Simulation summary

[r²SCAN+U] AlCa2CoO5 (space group P1): transport spin polarization for the optimal current direction = 0.0 %, maximal altermagnetic spin-splitting energy = 0.00 eV, average AM spin splitting = 0.000 eV
[r²SCAN+U] K2Mn(SO4)2·2H2O (space group P-1): transport spin polarization for the optimal current direction = 0.0 %, maximal altermagnetic spin-splitting energy = 0.00 eV, average AM spin splitting = 0.000 eV
[r²SCAN+rVV10] CuF2H2O2Zn (space group Fdd2): transport spin polarization for the optimal current direction = 0.0 %, maximal altermagnetic spin-splitting energy = 0.00 eV, average AM spin splitting = 0.000 eV, stabilization energy of the best altermagnetic state over the best non-altermagnetic state = -0.3 meV per magnetic atom
[r²SCAN] Cu2O4Pb (space group I41/a): transport spin polarization for the optimal current direction = 0.0 %, maximal altermagnetic spin-splitting energy = 0.00 eV, average AM spin splitting = 0.000 eV, stabilization energy of the best altermagnetic state over the best non-altermagnetic state = -7.5 meV per magnetic atom
[r²SCAN+U] F4FeLi (space group Pbcn): transport spin polarization for the optimal current direction = 0.0 %, maximal altermagnetic spin-splitting energy = 0.00 eV, average AM spin splitting = 0.000 eV, stabilization energy of the best altermagnetic state over the best non-altermagnetic state = -0.2 meV per magnetic atom
[r²SCAN+U] BaErFe4O7 (space group C2): transport spin polarization for the optimal current direction = 0.0 %, maximal altermagnetic spin-splitting energy = 0.00 eV, average AM spin splitting = 0.000 eV, stabilization energy of the best altermagnetic state over the best non-altermagnetic state = -125.7 meV per magnetic atom
[r²SCAN] CoI4Rb2 (space group P21/m): transport spin polarization for the optimal current direction = 0.0 %, maximal altermagnetic spin-splitting energy = 0.00 eV, average AM spin splitting = 0.000 eV
[r²SCAN] CoGaGd (space group Pnma): transport spin polarization for the optimal current direction = 0.0 %, maximal altermagnetic spin-splitting energy = 0.00 eV, average AM spin splitting = 0.000 eV, stabilization energy of the best altermagnetic state over the best non-altermagnetic state = -31.1 meV per magnetic atom
[r²SCAN] CuO6P2 (space group I-42d): transport spin polarization for the optimal current direction = 0.0 %, maximal altermagnetic spin-splitting energy = 0.00 eV, average AM spin splitting = 0.000 eV, stabilization energy of the best altermagnetic state over the best non-altermagnetic state = -0.9 meV per magnetic atom
[r²SCAN] As2Co2FeMn5 (space group P42/mmc): transport spin polarization for the optimal current direction = 18 %, maximal altermagnetic spin-splitting energy = 0.78 eV, average AM spin splitting = 0.114 eV, stabilization energy of the best altermagnetic state over the best non-altermagnetic state = 89.2 meV per magnetic atom
[r²SCAN+rVV10] Br4F2Rb2Ta (space group C2/m): transport spin polarization for the optimal current direction = 0.0 %, maximal altermagnetic spin-splitting energy = 0.00 eV, average AM spin splitting = 0.000 eV
[r²SCAN+U] CoF6K2Li (space group Fm-3m): transport spin polarization for the optimal current direction = 0.0 %, maximal altermagnetic spin-splitting energy = 0.00 eV, average AM spin splitting = 0.000 eV
[r²SCAN] AsCoMn (space group Pnma): transport spin polarization for the optimal current direction = 0.0 %, maximal altermagnetic spin-splitting energy = 0.00 eV, average AM spin splitting = 0.000 eV, stabilization energy of the best altermagnetic state over the best non-altermagnetic state = -31.3 meV per magnetic atom
[r²SCAN] MnCrS2 (space group Pmma): transport spin polarization for the optimal current direction = 0.0 %, maximal altermagnetic spin-splitting energy = 0.00 eV, average AM spin splitting = 0.000 eV, stabilization energy of the best altermagnetic state over the best non-altermagnetic state = -35.4 meV per magnetic atom
[r²SCAN] CrKO2 (space group I-42d): transport spin polarization for the optimal current direction = 0.0 %, maximal altermagnetic spin-splitting energy = 0.00 eV, average AM spin splitting = 0.000 eV, stabilization energy of the best altermagnetic state over the best non-altermagnetic state = -359.2 meV per magnetic atom
[r²SCAN+U] BaDy2NiO5 (space group Pnma): transport spin polarization for the optimal current direction = 0.0 %, maximal altermagnetic spin-splitting energy = 0.00 eV, average AM spin splitting = 0.000 eV, stabilization energy of the best altermagnetic state over the best non-altermagnetic state = -0.8 meV per magnetic atom